Task: estimate the HSE result for Na₃AmTa₄O₁₂ (Amm2).
Answer: calculated VBM–CBM gap 0.0 eV

Q: What does HSE give for Th(C₂O₄)₂·4H₂O (C2/c)?
A: The calculated VBM–CBM gap is 5.0 eV.

Task: estimate the HSE result for CH₄AgClN₂S (Pbca).
Answer: calculated VBM–CBM gap 4.0 eV

Q: What does HSE give for C₁₄H₁₅BrN₂O (P-1)?
A: The calculated VBM–CBM gap is 4.2 eV.

Q: What does r²SCAN give for Y₂SCl₄ (C2/c)?
A: The calculated VBM–CBM gap is 3.9 eV.

Q: What does HSE give for Cu₃WO₆ (Pa-3)?
A: The calculated VBM–CBM gap is 3.5 eV.

Task: estimate the HSE result for Ba₄GeSi (R-3m).
Answer: calculated VBM–CBM gap 0.4 eV

Task: estimate the r²SCAN result for TiPd8 (I4/mmm).
Answer: calculated VBM–CBM gap 0.0 eV

Q: What does r2SCAN+U give for Na2Co3O6 (C2/m)?
A: The calculated VBM–CBM gap is 1.8 eV.

Task: estimate the HSE result for Eu₂TaN₃ (Cmc2₁).
Answer: calculated VBM–CBM gap 1.1 eV

Task: estimate the HSE result for NaCaB5O6(OH)6·5H2O (P-1).
Answer: calculated VBM–CBM gap 7.2 eV

Task: estimate the HSE result for AgPd(BF₄)F₂ (P1).
Answer: calculated VBM–CBM gap 3.1 eV

Task: estimate the HSE result for Li₂V₂Se₃S (P3m1).
Answer: calculated VBM–CBM gap 1.2 eV

Task: estimate the HSE result for NbSeO₅ (P1).
Answer: calculated VBM–CBM gap 4.2 eV

Q: What does HSE give for Eu₂YbTaO₆ (C2/m)?
A: The calculated VBM–CBM gap is 1.4 eV.

Task: estimate the r2SCAN+rVV10 result for Cs3TbEr2S6 (C2/m) (remark: 4f levels left out).
Answer: calculated VBM–CBM gap 2.4 eV

Q: What does r2SCAN+rVV10 give for Tl₃CrSe₃ (P2₁/m)?
A: The calculated VBM–CBM gap is 0.2 eV.

Task: estimate the HSE result for SrBi₂O₆ (P6₃/mcm).
Answer: calculated VBM–CBM gap 2.6 eV
When SrBi2O6 (P-31m) is measured, the optical gap is 1.93 eV (diffuse reflectance).

Task: estimate the HSE result for ZnFeI₄ (I-4).
Answer: calculated VBM–CBM gap 3.2 eV

Q: What does HSE give for C₈H₈Cl₂O₆ (P2₁/c)?
A: The calculated VBM–CBM gap is 3.8 eV.

Q: What does HSE give for Zr₂Pd₂AlBi (I-42d)?
A: The calculated VBM–CBM gap is 0.7 eV.

Task: estimate the HSE result for Rb₃PbGe₂Cl₉ (P-3m1).
Answer: calculated VBM–CBM gap 1.6 eV

Q: What does HSE give for ThAm₂O₆ (P-3m1)?
A: The calculated VBM–CBM gap is 1.3 eV.

Task: estimate the HSE result for La₂FeN₃ (Immm).
Answer: calculated VBM–CBM gap 0.9 eV